DFT results

Crystal  Space group  Case  Method  Nearest-neighbor distance of Ge in bulk, q = 0 [angstrom]  net charge on the germanium atom from Löwdin population analysis, for the bulk defect with total charge 0 [e]  Bulk defect relaxation volume (q = 0) [Å^3]
SiC  P63mc  Ge on Si's site at the threading edge (a-type) dislocation, 4H polytype, Burgers vector 1/3⟨11-20⟩, line along [0001], glide plane (1-100), lowest core structure found, one defect per 10.1 Å of line  r²SCAN  1.96  0.89  3.0